DFT results

When the (111) surface of CaF2-type CoSi₂ (thickness t = 6.2 Å) is calculated with PBE, the workfunction is 5.17 eV. In the lab, CoSi2 (Fm-3m) shows a work function of 4.62 eV (polycrystal).

When the (100) surface of RuB2 (Pmmn) (4.3 Å film) is calculated with PBEsol (remark: doubtful), the workfunction is 5.01 eV.

We ran SCAN on the (0001) surface of hcp Pb (P6₃/mmc, No. 194) (thickness t = 14.9 Å) and found that its workfunction is 3.90 eV. Experimentally, Pb (Fm-3m) has a work function of 3.97 eV (photoelectric).

We ran PBE on the (100) surface of TiSi2-type TiGe₂ (thickness t = 3.7 Å) and found that its workfunction is 3.80 eV.